{"formula": "CH₂_ad on the molybdenum (110) facet already bearing Cp ligands at a surface density of 2.3 nm⁻²", "case": "supercell area of 1.75 nm²", "xc": "RPBE//rev-vdW-DF2", "remark": "the same calculation in rev-vdW-DF2 missed its lab check on clean surfaces", "energy of formation from CH₄(g) and H₂(g) [eV]": 0.90}
{"formula": "substrate-free ultrathin film of anatase-type TiO₂ (parent space group I41/amd, (101) orientation, 6 cation layers)", "case": "2×1 lateral cell (39 Å²), no adsorbates, 2 substitutional La at Ti sites and 1 V_O, dopants in the subsurface cation layer", "xc": "PBEsol on r²SCAN+rVV10 geometries", "remark": "the same calculation in r2SCAN+rVV10 missed its lab check", "seg. energy w.r.t. mid-film (negative means favorable) [eV per La]": -0.048}
{"formula": "rutile MgF2", "sg": "P42/mnm", "case": "O on F's site", "xc": "HSE", "nearest-neighbour O–F distance, charge state +3 [Å]": 1.37, "off-center displacement of O (charge state +3) [Å]": 1.71}
{"formula": "BN (boron nitride)", "sg": "F4̄3m", "case": "substitutional beryllium on the boron site complexed with substitutional silicon on the boron site, charge 0, Cs symmetry, atom: the defect's Be, with 4 N as neighbours", "xc": "r²SCAN", "single-atom spring constant k_max along the stiffest direction with all other atoms clamped [eV/Å²]": 25.7, "self-force constant along the middle principal axis with the rest of the lattice frozen [eV/Å²]": 22.9, "minimum principal value of the onsite force-constant tensor Φ_ii (all other atoms clamped) [eV/Å²]": 21.7}
{"formula": "amorphous HfSiO₄ network", "case": "reaction Si-O + HBr → Si-Br + H-O of one molecule with one Si-O bond, one 1.6 Å bond screened for low saddle-point and product energies, nearest neighbours 4 O for the attacked Si and 2 Si for the leaving O, whose bond angle is 130°", "xc": "PBE0-D3(BJ) on r²SCAN+rVV10 geometries", "remark": "a learned potential made the glass; the highest of 2 saddles; the attacked bond doesn't fully break; a higher saddle may lie on the way", "theoretical E_g (Γ point, TS) [eV]": 6.59}
{"formula": "amorphous phase of In-Ga-Zn-O with 3:1:1 cation stoichiometry", "case": "O atom (bonded to 2 In and 1 Zn at 1.93 to 2.08 Å), no defects, quench #7", "xc": "r²SCAN", "remark": "such values missed their lab check; a learned potential made the glass", "NQCC C_Q for ¹⁷O [MHz]": 4.69, "electric field gradient asymmetry parameter": 0.86}
{"formula": "manganese diffusion along the CSL heterointerface of Cu(111) and β-phase Si₃N₄(0001)", "case": "coincidence-site match of 9:1 surface cells, θ = 0°, Si₃N₄ strain -0.3%, -0.3%", "xc": "GGA-PBEsol", "remark": "the same calculation in r2SCAN missed its lab check; an idealized interface", "activation energy difference relative to bulk diffusion, along the easiest direction [eV]": -0.06}
{"formula": "2H-aluminum nitride", "case": "substitutional sulfur on the nitrogen site complexed with substitutional titanium on the aluminum site, charge 0, spin 1, about C3v symmetry, nucleus: Al with 3 N at 1.85 to 1.87 Å and 1 S at 2.20 Å, 3.76 Å from the atom with the most spin, mean of 3 alike", "xc": "r²SCAN on HSE06 geometries", "²⁷Al quadrupolar coupling constant [MHz]": 9.09, "Voronoi spin population of the atom [electrons]": 0.017}
{"formula": "thermal ALD of TiSi₂ on Si/Ti-terminated C54-TiSi₂(131) (axes a < b < c) from TiF₄, then SiH₂Cl₂", "case": "doses: 10 Pa for 2 s then 100 Pa for 10 s, with 5 s purges", "xc": "a mean-field microkinetic model on r²SCAN+rVV10//rev-vdW-DF2 (worse than guessing on published processes)", "remark": "this model missed its lab check; some by-products' volatility is assumed; saturation is unsure, as dense layers rebuild the surface; no growth of TiSi2; that may be false, as this functional puts deposition too far uphill; the outcome rests on a by-product's vapour pressure, which is very unsure", "net Si growth per cycle at 400 °C [atoms/nm²]": 0.00, "net Ti growth per cycle at 400 °C [atoms/nm²]": 0.00}
{"formula": "the aqueous reaction CH3C(O)OOH + SiF3(SiH2CH3) → CH3COOH + SiF3(OSiH2CH3)", "case": "undissociated molecules at 1 mol/L in pure water, no explicit solvent", "xc": "LC-ωPBE-D3(BJ)/SMD//B3LYP-D4", "remark": "checked against only a few measurements", "reaction Gibbs energy Δ_rG at 25 °C [kJ/mol]": -539.1}
{"formula": "Ge(100)-(2×1) with every dimer capped by one OH and one H, the OH groups aligned on one side of the row", "case": "C atom (in C8H25HfN4; bonded to 3 H and N; C-N 1.48 Å; one of 4 alike) of reacted Hf(NMe2)4 (turned into C8H26HfN4O (with H2O from the slab, on Ge and O)), surface concentration Γ = 0.78 nm⁻²", "xc": "r²SCAN ΔSCF on r²SCAN+rVV10 geometries", "remark": "its lab check passed, but had no case like this; other products may be lower", "binding energy E_b of the carbon 1s level with respect to the vacuum level of the surface without adsorbates (calibrated to one measured line) [eV]": 289.90}
{"formula": "amorphous phase of In-Ga-Zn-O with 1:4:1 cation stoichiometry", "case": "Zn atom (bonded to 4 O; to 5 O without the defect; 2.07 Å from the defect) at an O vacancy holding two H (charge 0; as two H on metals; the missing O was bonded to 1 In, 1 Ga and 1 Zn; nearest metals Ga at 1.7 Å, Zn at 2.1 Å, In at 2.3 Å, Ga at 3.3 Å and Ga at 3.7 Å)", "xc": "r²SCAN", "remark": "not checked against measurements; a learned potential made the glass; with the core hole its sign may differ", "Zn 1s BE shift (initial state only) vs. mean Zn BE of the defect-free film [eV]": 0.40, "defect-induced initial-state shift in the Zn 1s binding energy of the same atom [eV]": 0.51}